Calculated properties

Compound  Symmetry  Case  Method  Remark  Result
FeCo2Ga  P4/mmm  neutral Fe-site vacancy (V(Fe)), 32-atom host supercell  PBEsol  -  mean outward relaxation of the nearest neighbours around the defect 0.017 angstrom; max. displacement of host atoms 0.049 angstrom
Ti2FeCoSb2  R3m  (11-20) face, 4.1 Å thick  PBEsol  -  electronic density of states near the Fermi level (within about 0.2 eV) 0.601 states/eV per atom; spin polarization ratio near the Fermi energy -24.60 %; highest spin magnetic moment among all atomic sites 0.751 Bohr magnetons
Ta2Ga2O2BrCl7  P1  -  rev-vdW-DF2  -  nearest-neighbor distance averaged over Br atoms 2.609 angstrom
SrPd2Sb  Pnma  -  r2SCAN  -  unit cell dimension a 7.847 angstrom; cell length b 7.128 angstrom; lattice constant c 6.450 angstrom; mass density 7.772 g/cm3; mean NN distance 2.778 angstrom; separation of the closest pair of atoms 2.664 angstrom
PtNb2S4Se2  C2/m  neutral Pt-on-S antisite (next to 3 Nb), 27-atom cell, from the pure elements  r2SCAN  doubtful: it includes the strain energy of another functional's geometry  E_form 1.75 eV
ordered Zr0.5Ti0.5O2  -  (110)-oriented film, film thickness ca. 7 Å, Miller indices {100} in the underlying tetragonal lattice, S substitution at the outermost O positions  HSEsol  -  EA 5.60 eV
Mg3ZnSn2O8  Imm2  neutral Mg vacancy (6-fold site), 28-atom cell  CAM-B3LYP  -  computed HOMO-LUMO energy gap ΔE_HL 4.465 eV; net spin magnetization integrated over the cell 2 Bohr magnetons; highest spin magnetic moment among all atomic sites 0.467 Bohr magnetons
YbAl2Si2  P-3m1  (11-20) face, 8.3 Å thick  PBEsol  doubtful  electronic density of states near the Fermi level (within about 0.2 eV) 0.670 states/eV per atom
CaYPt4In2  P-6m2  (11-20) surface, 11.3 Å film  BEEF-vdW  doubtful  electronic density of states near the Fermi level (within about 0.2 eV) 0.395 states/eV per atom
Sr2Pt3AgAl4  P-4m2  -  r2SCAN  -  unit cell dimension a 4.452 angstrom; lattice constant c 10.18 angstrom
CdZn5Se3Te3  Cm  Zn-site Au (Au(Zn)) (site 3 of 5), 1/15 substitution  r2SCAN  -  substitution energy 2.18 eV
TiAu2Cu  P4/mmm  (110) face, 4.2 Å thick  PBEsol  doubtful  magnetic moment per atom 0.22 μ_B/atom
LiTlZnSe2  C2/m  -  PBEsol  -  hole effective mass (harmonic mean over directions) 0.893 mₑ; Voigt–Reuss–Hill shear modulus 14.67 GPa; modulus of elasticity (Hill average) 37.23 GPa; ν (Hill average) 0.269; isotropic aggregate V_P 2.727 km/s
YPd5Ga  P4/mmm  -  HSE06  -  electronic density of states near the Fermi level (within about 0.4 eV) 0.238 states/eV per atom
Pd2NiTe4  C2/m  -  BLYP  -  electronic density of states near the Fermi level (within about 0.2 eV) 0.542 states/eV per atom
Mg2Zn5O7  Cm  neutral O-site vacancy (V(O)) (site 4 of 7), pure-element reservoirs, 28-atom supercell  HSE06  -  E_form 4.47 eV